Computed values

- N on O's site in amorphous In-Ga oxide (In:Ga = 2:1), at an O site originally bonded to Ga at 1.83 Å, In at 2.03 Å, In at 2.11 Å: HISS (remark: a learned potential made the glass; not checked against measurements, and a related check on crystals missed; one site in one model) transition level ε(1+/1-) measured down from the CBM 0.81 eV, transition level ε(1+/1-) measured from the VBM 2.68 eV
- gaseous Pt(allyl)2, name: bis(allyl)platinum: ωB97M-V//ωB97X-D3(BJ) C 2p contribution to the orbital from which the electron is removed in vertical ionisation 79 %, Pt 5d contribution to the orbital from which the electron is removed in vertical ionisation 16 %, r.m.s. radius of the orbital that loses an electron on vertical ionisation 2.1 Å
- (2×1) Si(001) with H termination everywhere else, band of the Si-H stretch of SiH bonded to Ge and two Si (one mode per cell) at the reacting site after the step Cl* + H* → HCl(g) (with one atom from each of two neighbouring top atoms that aren't dimerised (SiH-Cl and GeH-H); each site atom also has an outer H), 2.4 nm² cell: rev-vdW-DF2 (remark: the product may have lower forms) harmonic vibrational frequency 2083 1/cm
- gas-phase dissociative ionization e⁻ + PH2(NEt2) → PH2⁺ + NEt2 + 2 e⁻: PBE0-D3(BJ)//ωB97X-D3(BJ) (remark: not checked against measurements) thermochemical threshold at 0 K 12.60 eV
- clean (110) surface of Mo, reaction WCl5 → WCl4* + Cl* (dissociative adsorption), 1.12 nm² cell: r2SCAN+rVV10 (remark: not checked against measurements) reaction energy relative to the separated reactants -6.49 eV, reaction energy at the most stable site found, from separated reactants to product -7.39 eV
- gaseous GeN, name: germanium mononitride: ωB97X-D3(BJ) Ge–N distance 1.728 Å
- gas-phase dissociative electron attachment e⁻ + TiCp(OH) → Ti(OH)⁻ + Cp: PBE0-D3(BJ)//ωB97X-D3(BJ) (remark: not checked against measurements) thermochemical threshold at 0 K 3.80 eV
- IrCl(CO) on the mixed aluminum/iridium-terminated IrAl (110) surface: r2SCAN+rVV10//rev-vdW-DF2 (remark: the same calculation in rev-vdW-DF2 missed its lab check) formation energy referenced to solid Ir and gas-phase CH₄, H₂O, HCl and H₂ 0.79 eV
- rocksalt-structured AlN with 8.33% of its cation sites taken by Ca and 8.33% by Ti, stress-free, one quasi-random Al40Ca4Ti4N48 cell: r2SCAN+rVV10 effective coordination number of Al 5.8, average length of bonds to Al 2.041 Å, effective coordination number of Ti 5.8, average length of bonds to Ti 2.056 Å, effective coordination number of Ca 6.0, average length of bonds to Ca 2.230 Å
- gas-phase dissociative ionization e⁻ + Mg(vinyl)Cl → MgCl + C2H3⁺ + 2 e⁻: r2SCAN-D4//ωB97X-D3(BJ) (remark: not checked against measurements) thermochemical threshold at 0 K 11.50 eV
- amorphous oxide of In and Zn in the atomic ratio 1:3, O atom (neighbours Zn at 1.93 Å (which has 4 O), Zn at 1.98 Å (4 O), Zn at 2.05 Å (5 O), In at 2.09 Å (6 O)), defect-free, quenched sample 1: DFT-r2SCAN (remark: not checked against measurements; a learned potential made the glass) initial-state oxygen 1s core-electron binding energy minus its mean value in the film without defects -0.02 eV
- 180° DW on (010) in o-Hf₀.₉₅₈Si₀.₀₄₂O₂ (Pca21), with the tetragonal pattern kept and the polar layers in register, one random arrangement of 216 sites: r2SCAN+rVV10 (remark: not checked against measurements; the walls aren't all flat) σDW 137 mJ/m², mean barrier for the wall to move one step, held flat (with oxygen staying in its cation tetrahedron) 112 mJ/m²
- an O vacancy near the interface of amorphous HfO2 on amorphous Al2O3, 1.0 Å into the amorphous Al2O3 from interface 2, at a site bonded to 2 Al + 1 Hf: DFT-HSE06 (remark: one site in one model; a metastable level; this method missed its lab check) ε(+1/0) − E_VBM, a-HfO₂ 3.37 eV, depth of the (+1/0) defect level below the conduction band edge of amorphous HfO₂ 2.19 eV, ε(+1/0) − E_VBM, a-Al₂O₃ 3.16 eV, depth of the (+1/0) defect level below the conduction band edge of amorphous Al₂O₃ 2.28 eV
- B-tantalum pentoxide, interstitial chromium atom: DFT-r2SCAN (remark: a lower state may be missing) number of unpaired electrons (q = +6) 0.0, number of unpaired electrons (q = +5) 1, number of unpaired electrons (q = +4) 2, number of unpaired electrons (q = +3) 3, number of unpaired electrons (q = +2) 2, number of unpaired electrons (q = +1) 1
- monoclinic hafnium oxide, substitutional lead on the hafnium site, in its lowest form at each charge: DD-r2SCAN (remark: not checked against measurements) algebraically smallest eigenvalue of Pij, the elastic dipole tensor, in the 0 charge state (positive if the crystal expands) 3.6 eV, intermediate eigenvalue of the elastic dipole tensor in charge state 0 (positive for lattice expansion) 5.7 eV, maximum eigenvalue of the elastic dipole tensor Pij for q = 0 (positive = expansive) 7.0 eV
- gas-phase reaction Ge(nPr)Cl3 → GeCl3 + nPr: PBE0-D3(BJ) BDE at 298 K 308.6 kJ mol⁻¹, reaction entropy at 298 K and 1 bar 194 J/(mol K)